DFT results

r2SCAN+rVV10, from the optical spectrum gives BiSc<sub>2</sub>Te in No. 57 a Drude plasma energy ħω_p of 3.00 eV.
r2SCAN+rVV10, from the optical spectrum predicts that S<sub>2</sub>Sc<sub>4</sub>Te in No. 63 has a Drude plasma energy ħω_p of 2.38 eV.
r2SCAN, from the optical spectrum gives AgAsPd<sub>5</sub> in No. 123 a Drude plasma energy ħω_p of 5.19 eV.
r2SCAN, from the optical spectrum predicts that Ge<sub>4</sub>Y<sub>3</sub> in No. 63 has a Drude plasma energy ħω_p of 3.08 eV.
r2SCAN, from the optical spectrum gives SbSc<sub>4</sub>Te<sub>3</sub> in No. 194 a Drude plasma energy ħω_p of 2.82 eV.
r2SCAN+rVV10, from the optical spectrum predicts that Cs6ReAs4 in P63mc has a Drude plasma energy ħω_p of 0.80 eV.
r2SCAN, from the optical spectrum predicts that CoHg<sub>2</sub>La<sub>6</sub> in No. 38 has a Drude plasma energy ħω_p of 2.13 eV.
PBEsol, from the optical spectrum gives Co3Sn2 in Pnma (wavelength: 555, thickness: 200) a Drude plasma energy ħω_p of 1.79 eV.